formula	space group	theory	result
ordered Zn₀.₅Cd₀.₅Ga₂O₄	C2/m, monoclinic	DFT (PBEsol)	G_Hill 71.69 GPa; VRH Young's modulus 190.3 GPa; highest zone-center phonon frequency of the computed cell 675.6 1/cm; mixing enthalpy with respect to Imma ZnGa₂O₄ and Imma CdGa₂O₄ 11.06 meV atom⁻¹; Poisson's ratio from the Hill-averaged bulk and shear moduli 0.327; longitudinal wave speed c_L in a polycrystal 6.610 km s⁻¹
Cs2K2OCl2	I4/mmm	DFT (PBEsol)	G_Hill 6.84 GPa; VRH Young's modulus 17.95 GPa; c11 38.58 GPa; c12 8.52 GPa; c13 6.12 GPa
gallium tin oxide (Ga₄SnO₈)	C2/m, monoclinic	MACE-MPA-0 (machine-learned potential)	G_Hill 62.22 GPa; VRH Young's modulus 162.1 GPa; Poisson's ratio from the Hill-averaged bulk and shear moduli 0.302; longitudinal wave speed c_L in a polycrystal 6.273 km s⁻¹; transverse wave speed c_T in a polycrystalline solid 3.339 km s⁻¹; Debye temperature from elastic wave velocities 484.8 K
TiGeTe	P4/nmm, tetragonal	MACE-MPA-0 (machine-learned potential)	G_Hill 71.69 GPa; VRH Young's modulus 167.6 GPa; c11 192.0 GPa; c12 62.88 GPa; c13 40.46 GPa; c33 116.4 GPa
GaBNAs	P6̄m2, hexagonal	rev-vdW-DF2	G_Hill 41.06 GPa; VRH Young's modulus 102.8 GPa; c11 370.7 GPa; c12 127.7 GPa; c13 2.51 GPa; c33 24.95 GPa
zirconium vanadium nitride (Zr₂VN)	Immm, orthorhombic	PET-MAD-S 1.6 (machine-learned potential)	G_Hill 62.72 GPa; VRH Young's modulus 161.8 GPa; Poisson's ratio from the Hill-averaged bulk and shear moduli 0.290; longitudinal wave speed c_L in a polycrystal 5.782 km s⁻¹; transverse wave speed c_T in a polycrystalline solid 3.146 km s⁻¹; Debye temperature from elastic wave velocities 412.9 K
ordered Ba₀.₂₅Sr₀.₇₅SnO₃	P4/mmm, tetragonal	MACE-MPA-0 (machine-learned potential)	G_Hill 84.99 GPa; VRH Young's modulus 211.4 GPa; c11 265.7 GPa; c12 74.70 GPa; c13 72.75 GPa; c33 265.3 GPa
intermetallic SrLaAuGa	F4̄3m, cubic	PET-OMat-S (machine-learned potential)	G_Hill 18.52 GPa; VRH Young's modulus 49.24 GPa; c11 64.47 GPa; c12 40.10 GPa; c44 24.51 GPa; Poisson's ratio from the Hill-averaged bulk and shear moduli 0.330